Crystal  Case  Method  Remark  Result
a-SiO$_2$ with a surface Si-CH$_3$ concentration of 4.1 × 10¹⁴ cm⁻²  etch step (*O)2Si(CH3)2 + HF(g) + NH3(g) → (*O)SiF(CH3)2 + *OH + NH3(g) (HF breaking the Si-O back bond, with NH3 as the proton's relay), Si center, neighbors before reaction O (1.64 Å), O (1.65 Å), C (1.84 Å) and C (1.85 Å), scission of the 1.64 Å bond, 1.45 nm² cell  rev-vdW-DF2//r2SCAN+rVV10  not checked against measurements; one patch of a glass that a learned potential made; one site of one small amorphous model  coadsorption energy E$_{coads}$ of both reactant molecules (negative = bound) -1.20 eV; overall reaction energy at the best site identified (reactants and products both separated) -1.27 eV
OH/H-terminated Ge(100)-(2×1) (one of each per dimer, all OH on one side of the row)  etch step (*Ge)2(*GeH)Ge(OH) + HF(g) + HF(g) → (*Ge)2(*GeH)GeF + HF(g) + H2O(g) (HF replacing OH, with a second HF as the proton's relay), at the Ge initially bonded to O at 1.80 Å and to Ge at 2.44, 2.45 and 2.52 Å, breaking its 1.80 Å bond, 1.28 nm² cell  HSE06-D3(BJ)//r2SCAN+rVV10 with a ωB97M-V cluster correction  not checked against measurements  coadsorption energy E$_{coads}$ of both reactant molecules (negative = bound) -1.53 eV; overall reaction energy (isolated reactants to isolated products) -0.26 eV; energy of reaction from infinitely separated reactants to surface-bound products prior to desorption -1.21 eV; combined desorption energy of the two volatile products 0.95 eV